First-principles data

DFT-r2SCAN predicts that a neutral silicon-site vacancy (next to 1 Ge and 3 Sn) in Si2GeSn [P3m1] (vs. pure elements, 36 atoms/cell) has a defect formation energy of 1.4 eV.
DFT-r2SCAN predicts that a neutral tungsten antisite on the niobium site in Nb2W3 intermetallic [I4/mmm] (supercell of 25 atoms, under tungsten-rich conditions) has a defect formation energy of -0.2 eV.
DFT-r2SCAN gives a neutral V-on-Nb antisite in NbVN2 [Pmm2] (32-atom cell, from the pure elements) (remark: doubtful: it includes the strain energy of another functional's geometry) a defect formation energy of 0.1 eV.
PET-OMAD-S (machine-learned potential) gives a neutral bismuth-site vacancy in rucklidgeite (PbBi2Te4) (vs. pure elements, 28 atoms/cell) (remark: doubtful: it includes the strain energy of another functional's geometry) a defect formation energy of 2.1 eV.
DFT-PBEsol predicts that a neutral barium-site vacancy in BaIn4 intermetallic [I4/mmm] (supercell of 25 atoms, under barium-rich conditions) has a defect formation energy of 2.9 eV.
PET-MAD-S 1.6 (machine-learned potential) predicts that a neutral selenium-site vacancy in palladium diselenide (PdSe2) [Pa-3] (supercell of 24 atoms, under palladium-rich conditions) has a defect formation energy of 0.8 eV.
PET-OMAD-S (machine-learned potential) gives a neutral aluminum-site vacancy (next to 2 Ni, 2 Rh and 4 Ru) in Ru3Rh2NiAl6 intermetallic [C2/m] (vs. pure elements, 24 atoms/cell) a defect formation energy of 3.8 eV.
DFT-PBEsol predicts that a neutral silicon antisite on the tungsten site in NbW2Si6 (niobium tungsten silicide) [C222] (vs. pure elements, 36 atoms/cell) has a defect formation energy of 4.0 eV.